Formula & Space group & Case & Functional & Remark & Result \\
\hline
B1 LiCl (110) & - & 3.6-Å-thick slab & LAK & doubtful: it includes the strain energy of another functional's geometry & surface energy 0.34 J/m² \\
TaB (001) & Cmcm, no. 63 & 7.9-Å-thick slab & PBEsol & - & mean distance to the nearest neighbour 2.069 Å; distance between the film's outermost nuclei 6.136 Å; shortest distance between two atoms 1.790 Å \\
Co6MoTa & Amm2, no. 38 & - & PBE & - & spin polarisation near the Fermi level -8.07 %; largest spin moment on one atom 0.393 μB \\
NbTaAlScO8 & P2, no. 3 & - & PBEsol & - & mean distance from Sc to its 6 nearest neighbours 2.081 Å; mean distance from Al to its 6 nearest neighbours 1.941 Å \\
ordered Si0.75Ge0.25 & P-4m2, no. 115 & - & r²SCAN & - & elastic Debye temperature 547.0 K \\
Pt5Ba & P6/mmm, no. 191 & zinc replacing platinum (6-fold site), with 3.33% zinc & PBE & doubtful: the average over energy may be far from the value at the Fermi level itself, and can even change the other way & density of states within about 0.4 eV of the Fermi level 0.715 states/eV per atom \\
CoNiSi & F-43m & (110) surface, 7.6 Å film & PBEsol & - & theoretical band gap 0.00 eV \\
MnCrAs2 (010) & Pmc2_1, no. 26 & 6.1-Å-thick slab & PBEsol & - & surface energy 2.28 J/m² \\
Al4CoRu & R-3m, no. 166 & germanium replacing aluminum (4-fold site), with 25% germanium & LDA (VWN) & - & density of states within about 0.4 eV of the Fermi level 0.518 states/eV per atom \\
TiTaCAl & R3m & - & PBE & - & density of states within about 0.2 eV of the Fermi level 0.328 states/eV per atom; mean Fermi velocity 3.640 10⁵ m/s \\
CoCu3Al2 & R-3m & (11-20) surface, 5.8 Å film & PBEsol & - & work function 4.50 eV \\
fluorite-type TiH2 (111) & - & 12.8-Å-thick slab & optB88-vdW & doubtful: it includes the strain energy of another functional's geometry & surface energy 1.49 J/m² \\